Computed values

Within LDA, an In3BiSe(001) slab (space group P2_1/m) (9.6 Å thick film) (remark: doubtful: it includes the strain energy of another functional's geometry) is found to have a specific surface energy of 0.42 J m-2. Within PET-MAD-S 1.6 (machine-learned potential), a TiV3C2P2(11-20) slab (space group P3m1) (7.6 Å thick film) is found to have a specific surface energy of 2.60 J m-2. Within PBEsol, a V6Mo2Mn(001) slab (space group C2/m) (18.9 Å thick film) is found to have a specific surface energy of 3.34 J m-2. The (010) surface of Zr2Ta3Ge4 (space group P21/c) (10.4 Å film) was studied in HSEsol (remark: doubtful: it includes the strain energy of another functional's geometry), where its specific surface energy equals 2.48 J m-2.